Relaxed structures from a DFT study of these cases:
- an O vacancy with 2 N in place of 2 O beside it near the interface of amorphous La2O3 on amorphous SiO2
- an O vacancy near the interface of amorphous La2O3 on amorphous SiO2

They can include metastable forms and reference structures, such as a clean host or a free molecule. Learned potentials proposed many of the starting structures, and made any amorphous part.

A periodic cell (La36N2O121Si35, charge +4, net moment 2 μB), relaxed in r2SCAN:
194
Lattice="11 0 0 0 11 0 0 0 26.0342" pbc="T T T"
Si 1.374 3.865 0.054
O 4.643 5.827 0.189
O 5.882 8.141 0.234
La 1.379 0.803 0.375
O 0.902 8.203 0.359
O 7.462 10.956 0.433
La 10.314 6.398 0.617
La 8.691 2.951 0.689
O 2.803 3.372 0.717
O 9.998 0.464 0.781
O 3.134 10.469 0.923
O 0.16 3.348 1.018
La 2.741 6.989 1.348
O 5.892 3.303 1.44
O 8.808 5.053 2.003
La 7.323 9.134 2.202
O 5.526 10.666 2.297
O 0.701 6.062 2.476
La 6.536 5.451 2.624
O 1.393 0.77 2.908
O 8.766 2.209 2.878
O 9.537 8.661 2.903
La 3.572 3.704 2.963
O 4.133 5.936 3.053
La 3.369 10.548 3.224
La 10.138 0.142 3.295
O 2.554 8.322 3.291
La 6.528 1.611 3.48
La 10.545 4.023 3.562
O 6.577 7.603 3.817
La 0.337 7.661 4.117
O 4.03 1.834 4.215
O 5.972 3.984 4.209
O 7.893 10.639 4.192
O 1.841 3.869 4.537
La 4.208 7.437 4.9
O 10.616 1.954 5.01
La 1.887 1.711 5.376
O 10.456 5.596 5.356
O 10.762 9.856 5.473
La 7.99 8.654 5.59
O 3.239 10.441 5.73
O 6.629 1.604 5.904
O 1.936 7.5 6.019
La 8.856 1.075 6.334
La 5.228 3.511 6.354
O 5.712 8.495 6.503
La 1.847 5.223 6.611
O 4.252 5.743 6.571
La 1.519 9.55 6.983
La 5.259 10.771 7.125
O 2.75 2.934 7.235
La 9.291 5.201 7.442
O 7.842 10.292 7.411
O 8.303 7.317 7.509
O 6.834 4.637 7.766
O 9.342 2.717 7.966
La 6.014 6.834 8.128
O 0.367 5.607 8.342
O 5.407 1.87 8.435
O 3.27 10.589 8.64
O 0.115 10.551 8.857
La 3.314 1.95 9.303
La 7.34 2.86 9.296
La 8.889 9.267 9.354
La 10.753 1.795 9.723
O 6.79 8.161 9.834
O 8.913 4.904 10.254
O 8.692 1.205 10.357
La 1.751 9.691 10.517
La 0.359 5.765 10.585
O 0.977 3.508 10.728
N 2.743 7.088 10.742
O 10.685 8.248 10.745
O 1.917 0.915 10.932
N 3.799 7.717 10.965
O 3.916 3.393 11.235
O 6.604 2.893 11.598
O 8.277 9.747 11.677
La 6.085 8.85 11.789
Si 5.182 3.33 12.233
O 5.631 0.115 12.311
La 7.998 5.158 12.261
La 8.098 0.985 12.521
La 1.866 2.554 12.59
O 5.481 4.821 12.83
O 10.776 1.518 12.887
O 10.287 6.122 12.924
La 9.927 8.637 12.943
O 1.361 9.534 12.918
La 3.706 6.228 13.046
O 1.62 4.979 13.341
O 7.752 7.456 13.302
O 4.636 2.293 13.426
O 8.741 3.333 13.393
Si 4.895 0.679 13.625
O 3.437 0.004 13.879
O 5.322 7.668 13.943
Si 0.303 5.589 14.077
O 9.519 10.658 14.146
Si 2.054 10.181 14.218
Si 10.581 0.843 14.363
Si 6.799 7.671 14.618
O 5.983 0.504 14.826
O 1.06 0.313 14.88
Si 9.306 3.453 14.899
O 10.537 4.525 15.019
O 0.769 6.913 14.974
O 2.428 8.942 15.219
O 9.912 2.003 15.333
O 7.102 9.147 15.251
O 3.284 6.38 15.5
O 8.024 4.013 15.745
O 7.184 6.548 15.721
Si 2.054 7.485 15.802
Si 6.528 10.48 15.98
O 5.413 4.761 16.193
Si 7.017 5.095 16.423
Si 4.023 5.425 16.676
O 7.675 0.228 16.833
O 5.257 10.115 16.906
O 2.895 4.331 17.017
O 1.947 7.56 17.399
O 0.817 2.868 17.782
O 4.287 6.449 17.89
O 7.396 5.106 17.997
Si 8.162 1.075 18.124
O 9.765 1.293 18.129
O 7.41 2.509 18.206
Si 2.235 3.481 18.233
Si 3.173 7.485 18.487
Si 5.106 9.854 18.497
O 3.31 2.33 18.584
O 3.833 8.911 18.739
Si 10.602 2.508 18.801
Si 7.958 3.876 18.902
O 9.579 3.771 18.965
O 6.503 9.153 18.982
O 4.808 0.245 19.274
O 7.813 0.323 19.505
O 1.873 4.416 19.513
Si 3.698 1.303 19.772
O 2.619 6.901 19.853
Si 7.571 9.823 20.009
O 0.233 2.111 20.245
O 9.019 9.121 20.232
O 2.369 0.531 20.275
O 7.374 4.033 20.401
Si 2.427 5.482 20.585
O 4.319 2.203 20.982
Si 1.022 0.962 21.079
O 3.858 4.888 21.069
O 0.313 8.126 21.239
O 0.009 10.72 21.185
Si 10.231 9.324 21.314
O 6.739 9.882 21.39
Si 4.311 3.559 21.847
O 1.458 5.845 21.843
Si 7.329 3.803 21.981
Si 1.312 7.412 22.293
O 2.851 8.007 22.304
O 7.975 2.374 22.428
O 1.538 1.514 22.521
O 5.772 3.797 22.504
O 8.037 5.031 22.751
O 9.516 9.301 22.764
Si 6.304 9.96 22.895
O 3.334 3.402 23.145
O 4.751 9.608 23.226
O 6.45 0.45 23.519
Si 3.859 8.265 23.517
Si 2.379 2.187 23.72
Si 7.605 1.585 23.795
O 0.781 7.712 23.801
O 7.164 8.928 23.796
O 4.901 7.091 23.899
Si 8.749 8.637 23.98
Si 8.279 5.583 24.238
O 8.982 7.058 24.174
O 8.912 0.841 24.441
O 3.379 1.352 24.69
O 1.274 2.892 24.727
O 0.977 10.299 24.721
O 7.008 2.588 24.895
O 3.018 8.553 24.891
Si 1.329 8.78 24.95
O 6.857 5.815 25.047
O 9.235 4.723 25.17
La 4.936 3.59 25.421
Si 5.591 6.828 25.37
O 9.2 9.295 25.4
O 1.37 5.439 25.845
Si 8.919 10.872 25.78
La 4.997 10.571 25.88

A periodic cell (La36N2O121Si35, charge +3, net moment 1 μB), relaxed in r2SCAN:
194
Lattice="11 0 0 0 11 0 0 0 26.0342" pbc="T T T"
Si 1.328 3.898 0.06
O 4.628 5.838 0.158
O 5.888 8.148 0.223
La 1.379 0.831 0.374
O 0.932 8.216 0.369
O 7.471 10.943 0.459
La 8.717 2.963 0.708
O 2.782 3.458 0.712
La 10.242 6.515 0.723
O 10.011 0.453 0.786
O 3.143 10.523 0.916
O 0.161 3.29 1.029
O 5.836 3.278 1.443
La 2.707 6.905 1.364
O 8.795 5.028 2.045
La 7.325 9.085 2.224
O 5.519 10.621 2.304
O 0.664 6.033 2.501
La 6.523 5.42 2.659
O 9.572 8.528 2.733
O 1.393 0.742 2.9
O 8.77 2.174 2.881
La 3.583 3.64 2.972
O 4.122 5.882 3.061
La 3.353 10.5 3.221
La 10.143 0.103 3.288
O 2.537 8.273 3.286
La 6.544 1.558 3.495
La 10.543 3.99 3.6
O 6.569 7.56 3.843
O 7.913 10.557 4.144
O 4.041 1.769 4.234
O 5.967 3.928 4.203
La 0.326 7.625 4.158
O 1.835 3.812 4.527
La 4.188 7.398 4.927
O 10.619 1.865 5.003
La 1.893 1.668 5.395
O 10.491 5.538 5.399
O 10.699 9.748 5.454
La 7.958 8.61 5.652
O 3.19 10.393 5.712
O 6.674 1.56 5.891
O 1.936 7.468 6.028
La 8.892 1.008 6.382
La 5.233 3.469 6.362
O 5.683 8.45 6.535
La 1.835 5.185 6.624
O 4.24 5.691 6.566
La 1.49 9.518 7.021
La 5.221 10.744 7.119
O 2.741 2.908 7.23
O 7.795 10.244 7.432
O 8.278 7.261 7.511
La 9.315 5.165 7.563
O 6.824 4.584 7.738
O 9.39 2.662 7.958
La 6.028 6.773 8.168
O 5.383 1.838 8.399
O 0.419 5.63 8.384
O 3.269 10.575 8.592
O 0.092 10.56 8.784
La 3.301 1.937 9.311
La 7.353 2.797 9.272
La 8.878 9.277 9.427
La 10.771 1.748 9.771
O 6.84 7.977 9.935
O 8.786 4.782 10.12
O 8.683 1.106 10.319
La 0.6 5.842 10.633
La 1.845 9.6 10.558
O 1.035 3.497 10.694
O 10.669 8.273 10.745
O 1.949 0.892 10.936
N 2.683 7.142 10.911
O 3.933 3.392 11.226
N 3.751 7.869 11.17
O 6.604 2.822 11.546
O 8.254 9.735 11.702
La 5.985 8.812 11.806
Si 5.217 3.323 12.203
La 8.021 5.189 12.153
O 5.613 0.116 12.306
La 8.071 0.959 12.497
La 1.891 2.551 12.576
O 10.758 1.552 12.836
O 5.566 4.815 12.754
O 10.316 6.133 12.857
La 9.92 8.643 12.948
O 1.329 9.576 12.929
La 3.73 6.212 12.966
O 1.599 4.941 13.336
O 7.791 7.428 13.328
O 4.662 2.311 13.421
O 8.693 3.37 13.367
Si 4.894 0.693 13.618
O 3.431 0.036 13.888
Si 0.296 5.597 14.04
O 5.352 7.679 13.966
O 9.523 10.691 14.133
Si 2.038 10.223 14.214
Si 10.572 0.89 14.319
Si 6.827 7.671 14.624
O 5.986 0.503 14.817
O 1.057 0.386 14.85
Si 9.27 3.492 14.864
O 0.766 6.932 14.93
O 10.478 4.587 14.999
O 2.395 8.991 15.23
O 9.907 2.051 15.29
O 7.14 9.155 15.255
O 3.276 6.41 15.469
O 8.004 4.015 15.757
O 7.2 6.575 15.764
Si 2.045 7.508 15.764
Si 6.551 10.486 15.964
O 5.405 4.789 16.173
Si 7.009 5.111 16.423
Si 4.018 5.466 16.64
O 7.696 0.252 16.808
O 5.293 10.129 16.912
O 2.898 4.368 17.008
O 1.935 7.571 17.37
O 0.82 2.911 17.777
O 4.287 6.488 17.859
O 7.369 5.11 18.008
Si 8.177 1.094 18.1
O 9.777 1.327 18.107
O 7.41 2.518 18.211
Si 2.245 3.514 18.22
Si 3.164 7.514 18.452
Si 5.106 9.875 18.497
O 3.309 2.35 18.564
O 3.817 8.944 18.71
Si 10.604 2.543 18.788
Si 7.95 3.888 18.905
O 9.574 3.798 18.959
O 6.485 9.165 19.025
O 4.803 0.268 19.271
O 7.837 0.331 19.475
O 1.896 4.436 19.514
Si 3.698 1.334 19.76
O 2.623 6.93 19.827
Si 7.575 9.852 20.017
O 0.229 2.141 20.235
O 9.016 9.135 20.246
O 2.368 0.568 20.273
O 7.385 4.034 20.415
Si 2.446 5.518 20.572
O 4.318 2.245 20.963
Si 1.018 0.997 21.075
O 3.881 4.933 21.061
O 0.322 8.156 21.239
O 0.009 10.75 21.174
Si 10.237 9.351 21.318
O 6.766 9.979 21.406
Si 4.314 3.595 21.839
O 1.473 5.877 21.829
Si 7.336 3.799 21.995
Si 1.324 7.44 22.292
O 2.863 8.033 22.294
O 7.966 2.36 22.435
O 1.526 1.55 22.518
O 5.774 3.809 22.507
O 8.063 5.004 22.78
O 9.533 9.333 22.771
Si 6.308 9.998 22.906
O 3.316 3.447 23.12
O 4.756 9.632 23.208
Si 3.87 8.289 23.509
O 6.434 0.474 23.57
Si 2.365 2.238 23.716
Si 7.608 1.598 23.822
O 0.801 7.736 23.799
O 7.172 8.954 23.785
O 4.914 7.114 23.88
Si 8.755 8.65 23.972
O 8.983 7.071 24.139
Si 8.294 5.594 24.258
O 8.907 0.837 24.457
O 3.37 1.414 24.686
O 1.257 2.94 24.717
O 0.989 10.31 24.727
O 7.034 2.623 24.91
O 3.038 8.575 24.885
O 6.861 5.833 25.042
Si 1.349 8.793 24.96
O 9.243 4.775 25.229
La 4.924 3.587 25.429
Si 5.59 6.838 25.358
O 9.203 9.29 25.401
Si 8.921 10.864 25.798
O 1.265 5.471 25.871
La 5.017 10.561 25.909

A periodic cell (La36N2O121Si35, charge +4), relaxed in r2SCAN:
194
Lattice="11 0 0 0 11 0 0 0 26.0342" pbc="T T T"
Si 1.357 3.873 0.048
O 4.66 5.829 0.196
O 5.893 8.148 0.23
La 1.384 0.814 0.366
O 0.912 8.202 0.369
O 7.474 10.947 0.444
La 10.29 6.426 0.634
La 8.704 2.947 0.682
O 2.796 3.403 0.708
O 10.011 0.45 0.781
O 3.149 10.504 0.915
O 0.16 3.325 1.017
La 2.731 6.946 1.347
O 5.858 3.287 1.44
O 8.802 5.04 2.006
La 7.323 9.116 2.204
O 5.536 10.652 2.307
O 0.682 6.046 2.478
La 6.53 5.438 2.618
O 1.4 0.761 2.912
O 8.774 2.19 2.867
O 9.546 8.632 2.862
La 3.59 3.666 2.954
O 4.124 5.904 3.062
La 3.37 10.529 3.214
La 10.141 0.128 3.284
O 2.551 8.302 3.273
La 6.549 1.592 3.492
La 10.543 4.006 3.566
O 6.58 7.584 3.822
La 0.334 7.645 4.111
O 4.053 1.81 4.247
O 5.986 3.963 4.2
O 7.902 10.615 4.196
O 1.84 3.838 4.513
La 4.207 7.431 4.897
O 10.617 1.915 5.006
La 1.891 1.695 5.374
O 10.48 5.57 5.372
O 10.703 9.813 5.482
La 7.994 8.644 5.602
O 3.214 10.405 5.706
O 6.672 1.599 5.921
O 1.941 7.493 6.005
La 5.233 3.494 6.337
La 8.893 1.021 6.361
O 5.71 8.49 6.5
La 1.85 5.21 6.58
O 4.264 5.729 6.568
La 1.489 9.534 6.973
La 5.23 10.766 7.098
O 2.755 2.938 7.218
O 7.808 10.267 7.448
La 9.328 5.183 7.493
O 8.31 7.306 7.529
O 6.857 4.606 7.76
O 9.377 2.693 7.963
La 6.048 6.797 8.102
O 0.428 5.635 8.343
O 5.379 1.85 8.413
O 3.229 10.604 8.594
O 0.064 10.547 8.832
La 7.336 2.785 9.238
La 3.293 1.973 9.295
La 8.87 9.252 9.391
La 10.749 1.786 9.755
O 6.727 7.959 9.964
O 9.014 4.889 10.2
O 8.678 1.151 10.332
La 1.753 9.691 10.484
La 0.387 5.759 10.592
O 1.035 3.505 10.695
O 10.659 8.251 10.749
O 1.923 0.919 10.918
N 2.684 7.174 10.99
O 3.929 3.43 11.239
N 3.644 7.89 11.259
O 6.612 2.849 11.523
O 8.259 9.73 11.685
La 6.071 8.83 11.873
Si 5.224 3.322 12.197
La 8.029 5.194 12.184
O 5.645 0.12 12.316
La 8.086 0.985 12.502
La 1.885 2.552 12.586
O 10.755 1.562 12.834
O 5.582 4.802 12.781
O 10.306 6.128 12.894
O 1.349 9.573 12.895
La 9.937 8.643 12.953
La 3.754 6.13 13.063
O 7.79 7.438 13.34
O 4.671 2.306 13.408
O 8.699 3.375 13.375
O 1.597 4.93 13.382
Si 4.906 0.691 13.623
O 3.442 0.024 13.861
O 5.354 7.639 13.98
Si 0.29 5.593 14.077
O 9.531 10.688 14.117
Si 2.047 10.216 14.191
Si 10.577 0.888 14.316
Si 6.829 7.658 14.649
O 1.069 0.383 14.823
O 5.98 0.506 14.833
Si 9.265 3.484 14.883
O 10.465 4.585 15.031
O 0.759 6.935 14.953
O 2.394 8.984 15.209
O 7.119 9.154 15.249
O 9.904 2.04 15.289
O 3.266 6.408 15.494
O 7.982 3.993 15.757
O 7.217 6.559 15.773
Si 2.039 7.517 15.783
Si 6.533 10.479 15.981
O 5.393 4.799 16.173
Si 7.002 5.096 16.435
Si 4.008 5.461 16.672
O 7.682 0.227 16.829
O 5.265 10.108 16.908
O 2.888 4.363 17.022
O 1.937 7.595 17.384
O 0.809 2.899 17.779
O 4.279 6.487 17.882
O 7.362 5.092 18.013
Si 8.169 1.075 18.119
O 9.769 1.31 18.109
O 7.401 2.499 18.215
Si 2.233 3.499 18.231
Si 3.156 7.515 18.479
Si 5.103 9.866 18.501
O 3.304 2.338 18.562
O 3.819 8.937 18.746
Si 10.597 2.524 18.794
Si 7.94 3.867 18.911
O 9.563 3.776 18.97
O 6.494 9.158 18.997
O 4.813 0.265 19.266
O 7.836 0.317 19.5
O 1.885 4.416 19.527
Si 3.698 1.322 19.758
O 2.6 6.914 19.838
Si 7.573 9.825 20.013
O 0.229 2.12 20.237
O 9.015 9.112 20.242
O 2.372 0.549 20.267
O 7.359 4.019 20.411
Si 2.433 5.499 20.583
O 4.314 2.233 20.962
Si 1.021 0.972 21.069
O 3.873 4.921 21.068
O 0.317 8.133 21.245
O 0.011 10.726 21.168
Si 10.235 9.33 21.314
O 6.743 9.912 21.394
Si 4.308 3.581 21.84
O 1.465 5.854 21.844
Si 7.322 3.792 21.99
Si 1.316 7.418 22.299
O 2.857 8.012 22.308
O 7.965 2.362 22.434
O 1.531 1.52 22.515
O 5.766 3.796 22.517
O 8.042 5.016 22.757
O 9.529 9.32 22.769
Si 6.309 9.957 22.899
O 3.317 3.424 23.126
O 4.757 9.605 23.232
O 6.452 0.44 23.546
Si 3.863 8.264 23.523
Si 2.372 2.204 23.708
Si 7.606 1.579 23.807
O 0.788 7.716 23.807
O 7.172 8.915 23.783
O 4.903 7.086 23.902
Si 8.759 8.633 23.971
Si 8.29 5.583 24.237
O 8.998 7.054 24.152
O 8.915 0.839 24.451
O 3.38 1.378 24.679
O 1.266 2.903 24.719
O 0.985 10.298 24.727
O 7.01 2.586 24.904
O 3.026 8.551 24.899
O 6.872 5.825 25.047
Si 1.337 8.779 24.959
O 9.243 4.731 25.179
La 4.93 3.588 25.412
Si 5.602 6.831 25.37
O 9.201 9.284 25.399
O 1.333 5.447 25.844
Si 8.927 10.861 25.785
La 5.014 10.577 25.881

A periodic cell (La36N2O121Si35, charge +6), relaxed in r2SCAN:
194
Lattice="11 0 0 0 11 0 0 0 26.0342" pbc="T T T"
Si 1.486 3.909 0.045
O 5.872 8.195 0.248
O 4.753 5.847 0.29
O 7.457 0.033 0.438
La 1.379 0.872 0.367
La 10.46 6.3 0.401
O 0.899 8.238 0.383
La 8.644 3.005 0.632
O 9.994 0.519 0.75
O 2.857 3.34 0.762
O 0.176 3.547 0.951
O 3.107 10.545 0.997
La 2.853 7.151 1.329
O 6.09 3.328 1.394
O 8.802 5.122 1.859
La 7.302 9.224 2.176
O 5.516 10.738 2.341
O 0.796 6.138 2.4
La 6.53 5.488 2.567
O 8.845 2.242 2.915
O 1.32 1.071 2.97
La 3.507 3.829 3.03
O 4.144 6.037 3.075
O 9.578 8.836 3.119
La 10.114 0.192 3.194
O 2.621 8.467 3.289
La 3.357 10.744 3.303
La 6.56 1.672 3.438
La 10.476 4.216 3.436
O 6.623 7.649 3.741
La 0.419 7.675 3.975
O 5.954 3.994 4.18
O 7.94 10.692 4.195
O 3.907 1.973 4.348
O 1.817 4.157 4.594
La 4.236 7.554 4.918
O 10.006 6.005 4.968
La 1.583 1.952 5.35
La 8.102 8.494 5.446
O 10.39 2.937 5.489
O 0.125 10.888 5.537
O 3.629 10.123 5.708
O 6.592 1.531 5.863
O 1.858 7.556 6.049
La 8.892 1.146 6.244
La 5.185 3.412 6.302
O 5.932 8.383 6.43
La 1.93 5.28 6.715
O 4.268 5.779 6.656
La 9.275 4.914 6.916
La 1.691 9.693 6.887
La 5.522 10.667 7.099
O 2.708 2.922 7.263
O 8.026 10.236 7.305
O 8.428 7.238 7.526
O 6.905 4.538 7.607
La 6.178 6.73 8.031
O 9.16 2.675 8.08
O 0.124 5.37 8.232
O 5.455 1.796 8.436
O 3.158 10.438 8.672
O 0.043 10.43 8.886
La 3.354 1.828 9.227
La 8.93 9.093 9.151
La 7.261 2.997 9.431
N 2.946 6.039 9.405
La 10.666 1.763 9.625
O 6.55 8.375 9.67
N 3.278 6.552 10.316
La 1.615 9.765 10.448
O 8.668 1.426 10.519
La 10.642 5.613 10.454
O 8.365 5.071 10.589
O 10.777 8.06 10.711
O 1.788 0.955 10.837
O 0.621 3.546 10.815
O 3.86 3.272 11.126
O 8.406 9.712 11.551
O 6.513 2.951 11.842
La 6.327 8.949 11.754
O 5.636 0.108 12.343
Si 4.995 3.297 12.27
La 1.719 2.61 12.527
La 8.142 1.022 12.612
La 7.718 5.075 12.711
O 5.108 4.825 12.877
La 9.996 8.568 12.918
O 1.539 9.303 12.896
O 10.842 1.32 12.978
O 10.197 6.069 13.059
O 1.644 5.059 13.316
La 3.574 6.411 13.284
O 7.787 7.578 13.33
O 4.43 2.232 13.422
O 8.885 3.238 13.401
Si 4.856 0.653 13.65
O 5.355 7.675 13.89
O 3.468 10.861 13.931
Si 0.303 5.54 14.118
Si 2.115 10.004 14.243
O 9.488 10.518 14.181
Si 10.598 0.654 14.443
Si 6.812 7.739 14.639
O 5.971 0.56 14.841
O 1.032 0.01 14.945
Si 9.414 3.339 14.926
O 10.696 4.346 15.028
O 0.78 6.816 15.08
O 2.527 8.75 15.218
O 7.027 9.18 15.323
O 9.93 1.861 15.377
O 8.096 4.039 15.645
O 3.313 6.284 15.617
O 7.193 6.508 15.624
Si 2.055 7.378 15.926
Si 6.489 10.548 16.026
O 5.492 4.723 16.264
Si 7.095 5.084 16.42
O 7.671 0.264 16.848
Si 4.09 5.334 16.789
O 5.215 10.2 16.944
O 2.968 4.237 17.086
O 1.965 7.496 17.506
O 0.85 2.817 17.815
O 7.552 5.136 17.959
O 4.322 6.383 17.984
Si 8.174 1.086 18.155
O 9.781 1.268 18.177
O 7.463 2.546 18.184
Si 2.251 3.439 18.308
Si 5.12 9.855 18.526
Si 3.219 7.441 18.574
O 3.321 2.308 18.71
Si 10.64 2.471 18.845
O 3.874 8.875 18.753
Si 8.028 3.893 18.905
O 6.539 9.158 18.946
O 9.639 3.75 19.015
O 4.833 0.211 19.355
O 7.788 0.343 19.529
O 1.844 4.437 19.527
Si 3.725 1.257 19.867
O 2.662 6.893 19.948
Si 7.579 9.824 20.008
O 9.036 9.143 20.232
O 0.287 2.082 20.28
O 2.404 0.465 20.354
O 7.372 4.071 20.366
Si 2.413 5.459 20.636
Si 1.053 0.93 21.127
O 4.357 2.143 21.08
O 3.836 4.827 21.083
O 0.028 10.705 21.236
O 0.293 8.103 21.282
Si 10.23 9.32 21.334
O 6.726 9.824 21.379
Si 4.343 3.537 21.88
Si 7.346 3.85 21.947
O 1.46 5.835 21.905
Si 1.301 7.407 22.336
O 7.999 2.425 22.397
O 2.828 8.028 22.354
O 5.804 3.838 22.501
O 1.571 1.514 22.557
O 8.038 5.112 22.68
O 9.498 9.317 22.777
Si 6.306 9.951 22.885
O 3.402 3.391 23.207
O 4.754 9.618 23.25
O 6.474 0.455 23.47
Si 3.845 8.291 23.552
Si 7.608 1.611 23.742
Si 2.428 2.178 23.739
O 7.149 8.917 23.806
O 0.773 7.723 23.852
O 4.849 7.094 23.964
Si 8.738 8.657 23.995
Si 8.277 5.612 24.181
O 9.007 7.08 24.202
O 8.91 0.881 24.415
O 3.402 1.317 24.717
O 1.342 2.906 24.749
O 0.953 10.344 24.747
O 6.993 2.603 24.845
O 3.011 8.63 24.926
O 6.871 5.851 25.009
Si 1.315 8.829 24.972
O 9.233 4.69 25.054
La 4.982 3.639 25.424
Si 5.622 6.862 25.394
O 9.17 9.338 25.414
O 1.598 5.475 25.788
Si 8.903 10.925 25.754
La 4.94 10.63 25.867

A periodic cell (La36N2O121Si35, charge +4, net moment 2 μB), relaxed in r2SCAN:
194
Lattice="11 0 0 0 11 0 0 0 26.0342" pbc="T T T"
Si 1.34 3.909 0.074
O 4.683 5.851 0.273
O 5.913 8.163 0.282
La 1.397 0.842 0.36
O 0.899 8.222 0.379
O 7.479 10.952 0.503
La 10.289 6.444 0.62
La 8.682 2.99 0.695
O 2.767 3.422 0.746
O 10.017 0.499 0.783
O 3.16 10.53 0.938
O 0.12 3.406 1.035
La 2.726 6.985 1.393
O 5.811 3.292 1.471
O 8.742 5.104 2.002
La 7.338 9.164 2.316
O 5.529 10.686 2.368
O 0.648 6.123 2.512
La 6.454 5.474 2.626
O 1.404 0.882 2.897
O 8.719 2.22 2.875
O 9.591 8.772 2.917
La 3.533 3.675 3.007
O 4.069 5.918 3.136
La 3.341 10.584 3.25
La 10.16 0.212 3.274
O 2.547 8.354 3.281
La 6.528 1.63 3.52
La 10.485 4.113 3.592
O 6.551 7.616 3.916
La 0.349 7.743 4.126
O 5.943 3.976 4.204
O 7.916 10.618 4.3
O 3.987 1.836 4.381
O 1.777 3.875 4.547
O 10.559 2.091 4.984
La 4.199 7.527 4.996
La 1.781 1.734 5.414
O 10.393 5.692 5.398
O 0.135 10.174 5.428
O 3.523 10.097 5.661
La 7.857 8.589 5.765
O 6.671 1.659 5.954
O 1.938 7.52 6.006
La 8.886 1.089 6.31
La 5.186 3.539 6.345
La 1.827 5.256 6.593
O 4.25 5.766 6.689
O 5.746 8.457 6.7
La 1.675 9.581 7.002
La 5.244 10.84 7.103
O 2.681 3.011 7.23
La 9.298 5.241 7.535
O 7.902 10.305 7.462
O 6.853 4.638 7.768
O 8.307 7.386 7.798
O 9.402 2.691 7.969
O 0.414 5.691 8.343
La 5.899 6.703 8.338
O 5.348 1.976 8.397
O 3.196 10.897 8.421
O 0.152 10.567 8.914
La 7.339 2.797 9.21
La 3.272 2.128 9.317
La 9.161 9.329 9.281
La 10.733 1.824 9.795
N 3.966 8.048 9.948
O 9.2 4.716 10.194
O 8.66 1.104 10.303
La 1.879 9.718 10.52
O 1.164 3.444 10.623
La 0.344 5.633 10.584
O 6.582 6.645 10.652
O 10.872 8.221 10.687
O 2.102 0.904 10.999
N 3.578 7.519 11.007
O 6.481 2.781 11.45
O 3.877 3.676 11.434
O 8.244 9.539 11.44
La 6.135 8.577 11.75
La 7.915 5.241 12.075
Si 5.203 3.287 12.289
O 5.637 10.898 12.313
La 7.989 0.917 12.423
La 1.923 2.523 12.633
O 10.77 1.543 12.73
O 10.271 6.116 12.827
La 9.971 8.582 12.845
La 3.838 6.031 12.949
O 1.335 9.507 12.864
O 5.644 4.629 13.084
O 1.601 4.99 13.218
O 4.593 2.122 13.314
O 8.567 3.265 13.284
O 7.833 7.472 13.358
Si 4.888 0.526 13.586
O 5.378 7.595 13.889
O 9.498 10.641 13.937
O 3.431 10.888 13.885
Si 0.272 5.552 13.98
Si 10.541 0.84 14.194
Si 2.01 10.136 14.179
Si 6.83 7.646 14.636
O 1.018 0.327 14.745
O 5.977 0.462 14.797
Si 9.208 3.402 14.753
O 10.489 4.431 14.831
O 0.717 6.833 14.938
O 9.839 1.952 15.181
O 2.313 8.907 15.203
O 7.072 9.116 15.296
O 3.264 6.341 15.426
O 8.014 3.98 15.708
O 7.18 6.521 15.738
Si 2.012 7.418 15.745
Si 6.524 10.476 15.983
O 5.394 4.734 16.167
Si 7.002 5.051 16.393
Si 4.01 5.418 16.631
O 7.695 0.231 16.794
O 5.263 10.168 16.936
O 2.886 4.327 17.001
O 1.92 7.492 17.347
O 0.802 2.893 17.773
O 4.277 6.46 17.831
O 7.365 5.069 17.973
Si 8.166 1.069 18.098
O 9.765 1.308 18.1
O 7.394 2.49 18.205
Si 2.227 3.491 18.227
Si 3.15 7.48 18.432
Si 5.075 9.863 18.514
O 3.285 2.327 18.587
O 3.787 8.921 18.668
Si 10.588 2.526 18.787
Si 7.933 3.861 18.897
O 9.555 3.776 18.959
O 6.453 9.144 19.035
O 4.77 0.237 19.316
O 7.818 0.301 19.467
O 1.875 4.432 19.505
Si 3.67 1.315 19.79
O 2.621 6.92 19.821
Si 7.552 9.826 20.023
O 0.213 2.137 20.236
O 2.341 0.551 20.304
O 8.996 9.116 20.261
O 7.358 4.022 20.403
Si 2.424 5.51 20.568
O 4.289 2.231 20.989
Si 0.989 0.996 21.091
O 3.856 4.922 21.06
O 10.969 10.759 21.192
O 0.321 8.169 21.258
Si 10.217 9.348 21.33
O 6.747 9.955 21.417
Si 4.291 3.593 21.847
O 1.451 5.875 21.824
Si 7.309 3.813 21.987
Si 1.315 7.434 22.303
O 2.864 8.005 22.328
O 1.495 1.564 22.533
O 7.946 2.385 22.456
O 5.752 3.815 22.509
O 8.018 5.043 22.756
O 9.515 9.329 22.785
Si 6.295 9.986 22.918
O 3.3 3.457 23.138
O 4.748 9.613 23.247
Si 3.859 8.272 23.55
O 6.421 0.467 23.573
Si 2.348 2.245 23.721
Si 7.577 1.607 23.829
O 0.786 7.727 23.814
O 7.16 8.951 23.813
O 4.896 7.1 23.958
Si 8.745 8.659 23.995
Si 8.273 5.601 24.24
O 8.976 7.078 24.172
O 8.88 0.86 24.477
O 3.352 1.417 24.693
O 1.249 2.947 24.74
O 0.983 10.313 24.735
O 6.981 2.611 24.929
O 3.018 8.569 24.919
Si 1.33 8.793 24.969
O 6.864 5.834 25.067
O 9.24 4.747 25.168
La 4.897 3.605 25.446
Si 5.609 6.848 25.42
O 9.202 9.311 25.417
Si 8.92 10.885 25.813
O 1.346 5.485 25.87
La 5.034 10.571 25.927
